DFT results

With r2SCAN meta-GGA, we obtain for an In atom (bonded to 5 O; 3.63 Å from the defect) at interstitial H (charge +1; as a hydroxyl; nearest metals Zn at 2.5 Å, In at 2.6 Å, In at 2.6 Å, In at 2.7 Å and Ga at 2.9 Å) in InGaZnO4 (amorphous, low density, 5.53 g/cm³) (remark: not checked against measurements; a learned potential made the glass; without the cell's charged background, about 0.2 eV higher per unit of positive charge; with the core hole its sign may differ) an initial-state In 1s binding-energy shift (relative to its element's mean in the defect-free film) of -0.05 eV and an initial-state In 1s binding-energy shift (relative to the same atom without the defect) of 0.05 eV.